First-principles data

cubic diamond (C), tungsten at a substitutional site, charge 0, spin 1, about Td symmetry, nucleus: W with 12 C at 1.86 to 2.59 Å, part of the defect and with the most spin; PBEsol on HSE06 geometries (remark: transition-metal guests' couplings missed their lab check; the orbital term is left out, and may be large; the isotropic part lacks core polarization); b(¹⁸³W) (hyperfine tensor with A∥ = a + 2b): 0.00 MHz
bare Al(111), band of the C-C stretch of CH bonded to two C (the 2nd highest in wavenumber of 4 such; 2 modes per cell) at the reacting site after the step RuCp2 → Ru(C5H5)* + C5H5*, 1.1 nm² cell; rev-vdW-DF2 (remark: not checked against measurements; the product may have lower forms); IR intensity per cell from the dynamic dipole normal to the surface: 0.1 km/mol
indium zinc oxide (amorphous, 2 In per 1 Zn), O atom (neighbours Zn at 1.92 Å (which has 4 O), In at 2.04 Å (5 O), In at 2.13 Å (6 O); 3.05 Å from the defect) at an O vacancy holding one H (charge -1; as H on metal; the missing O was bonded to 3 In and 1 Zn; nearest metals In at 1.8 Å, In at 2.3 Å, Zn at 2.7 Å, In at 3.7 Å and In at 3.8 Å); r2SCAN (remark: not checked against measurements; a learned potential made the glass; it may ionize in a larger cell; metals trap two of the electrons, and in HSE06 such forms are almost never as stable as charge +1; without the cell's charged background, about 0.2 eV higher per unit of positive charge; with the core hole its sign may differ); initial-state O 1s core-level binding energy shift relative to the O average in the defect-free film: -1.01 eV; change in the atom's initial-state O 1s binding energy on introducing the defect: -0.82 eV
the reaction SiHBr3* → SiHBr2* + Br* on Si-terminated ZrSi2(021) (axes c < a < b); RPBE//rev-vdW-DF2 (remark: the saddle is mainly another motion than the bond's breaking; the reactant is unbound in this method, so this means little); E_TS − E_IS, with the adsorbed reactant as initial state: 0.35 eV
CuBiP2S6 monolayer with the CuInP2S6 prototype structure, P up, relaxed from a polar starting geometry; HSE06 on r²SCAN+rVV10 geometries (remark: not checked against measurements); calculated band gap: 2.9 eV
β-Si3N4 in P6_3/m, rhodium in an interstitial position, charge +2, spin 1/2, about Ci symmetry, nucleus: N with 3 Si at 1.78 to 1.80 Å and 1 Rh at 2.29 Å, 2.29 Å from the atom with the most spin, mean of 2 alike, the lower in isotropic coupling's size of 2 such; r²SCAN on HSE06 geometries; Voronoi spin population of the atom: 0.002 electrons
CO adsorbed on a silicon-terminated NbSi2(10-12) slab precovered with 11.7 oxygen atoms per nm², lateral cell area: 1.53 nm²; rev-vdW-DF2 (remark: the surface itself rearranges; the layer rearranges into a higher form than its reference, and a lower one may exist; the layer has a lower arrangement that the search missed; may include a further rebuilding of the surface); net QTAIM charge on the adsorbate: -0.41 e; work-function difference between the surface with and without the adsorbate: 0.19 eV; largest harmonic frequency of the adsorbed species: 1918 1/cm
outward diffusion of S at the Si-terminated IrSi(011) surface, axes b < a < c, 1.3 S atoms/nm², from its most stable site 2.15 to 4.3 Å deep to that up to 2.15 Å deep; RPBE + harmonic transition-state theory on rescaled rev-vdW-DF2 geometries and vibrations (remark: not checked against measurements; a whole plane shifted sideways, so it may depend on the slab's size); rate constant at 200 °C expressed as log₁₀(k/s⁻¹): -1.6; rate constant at 300 °C expressed as log₁₀(k/s⁻¹): 1.0; rate constant at 400 °C expressed as log₁₀(k/s⁻¹): 2.9